Simulation summary

A Zn atom (bonded to 5 O at 1.94 to 2.32 Å) in amorphous InGaZnO4 (cooled at 3 K/ps) (defect-free, quenched sample 5) was studied in r²SCAN with semicore states (remark: such values missed their lab check; a learned potential made the glass), where its zinc-67 quadrupolar coupling C_Q equals -15.4 MHz.
Within PBE0-D3(BJ)//ωB97X-D3(BJ), the gas-phase electron–GeH2F2 collision process yielding the GeHF2⁺ fragment ion, a neutral H atom and 2 free electrons (remark: not checked against measurements) is found to have a thermodynamic threshold energy at 0 K of 12.42 eV.
the gas-phase reaction Ir(iPr-amd)(C2H4)2 + NH3 → Ir(NH2)(C2H4)2 + HiPr-amd (iPr-amd: N,N'-diisopropylacetamidinato) was studied in ωB97M-V//PBE0-D3(BJ) (remark: not checked against measurements), where its ΔH(298 K) of reaction equals 140.7 kJ/mol, its reaction Gibbs energy, Δ_rG, at T = 298 K and p = 1 bar equals 120 kJ/mol, its reaction Gibbs energy, Δ_rG, at T = 500 K and p = 1 bar equals 107 kJ/mol and its reaction Gibbs energy, Δ_rG, at T = 700 K and p = 1 bar equals 93 kJ/mol.
the H2O + SiH(OH)2(SiH3) reaction yielding Si(OH)3(SiH3) + H2 in water (1 molar in pure water, molecules treated as undissociated, explicit solvent omitted) was studied in PBE0-D3(BJ)/SMD//B3LYP-D4 (remark: checked against only a few measurements), where its ΔG at 25 °C equals -84.4 kJ/mol.
Within GGA-PBEsol, Ni-doped Σ9 (114)[1-10] symmetric tilt grain boundary in bcc Mo (1 solute atom per 0.84 nm²) (remark: the same calculation in r2SCAN missed its lab check) is found to have a ΔE_seg for the most stable segregation site, bulk Mo substitutional reference (negative = attractive) of -1.45 eV.
a parallel bilayer of BN in Ab Ab stacking (compressed along the stacking direction at 8 GPa, stacking written bottom first, anions in caps) was studied in optB86b-vdW (remark: not checked against measurements; sensitive to the choice of valence shells), where its energy (enthalpy) relative to Ab Bc stacking equals 95.90 meV per unit cell and its interlayer distance between facing atomic planes equals 3.130 Å.
wurtzite GaN with Sc on 41.7% of the cation sites ((0001) film at -2% biaxial strain, one quasi-random Ga28Sc20N48 cell, single domain) was studied in LDA (remark: not checked against measurements), where its stiffness matrix element C11 equals 290 GPa, its stiffness matrix element C12 equals 159 GPa, its stiffness matrix element C13 equals 141 GPa, its stiffness matrix element C33 equals 255 GPa and its stiffness matrix element C44 equals 62 GPa.
Within r²SCAN-D4/SMD//B3LYP-D4 with no outer waters, the aqueous conversion of [MoO2(H2PO4)2(H2O)2] (distorted octahedral, singlet, ligand bound by 2 phosphoryl O, protonated at phosphoryl O ×4) to [MoO2(H2PO4)2(H2O)] (octahedral, singlet, ligand bound by 3 phosphoryl O, protonated at phosphoryl O ×4) (balanced by liquid water; ligand, in any protonation state: phosphate) (remark: not checked against measurements) is found to have a standard Gibbs energy change (ΔG°, 25 °C) of 8.5 kJ/mol.
Within HSE06-D3(BJ)//r²SCAN+rVV10, tetrakis(dimethylamido)molybdenum adsorbed on AlN(0001), with NH2 on three in four of the top Al atoms and NH3 on the rest (1.00 nm² cell) (remark: not checked against measurements; the polar slab has an unscreened field) is found to have a ΔE_ads for the molecularly adsorbed state (negative = stable) of -0.70 eV.
Within r²SCAN+rVV10, the reaction O-H* + SiMe3(OMe) → O-SiMe2(OMe)* + CH4 (first ligand exchange) on α-cristobalite SiO2(101) with 4.9 single silanols per nm² (1.63 nm² cell) (remark: this method missed its lab check on barriers) is found to have an activation barrier relative to the adsorbed state of 1.92 eV, an E_TS relative to separated reactants of 1.12 eV and a reverse barrier from the adsorbed products of 3.20 eV.
interstitial H near the interface of amorphous Al2O3 on amorphous In3GaZn2O8 (0.5 Å into the amorphous Al2O3 from interface 2, bonded to 1 O at charge +1, bonded to 1 In + 1 Zn at charge -1) was studied in HISS (remark: one site in one model; a metastable level in HSE06; the same calculation in HSE06 missed its lab check), where its defect level (0/-1) above E_V of a-In3GaZn2O8 equals 1.59 eV.
Within HSE, N_S in a puckered GeS single layer without substrate (remark: not checked against measurements) is found to have a formation energy in the neutral charge state with gas-phase N2 and α-S as references of 2.19 eV.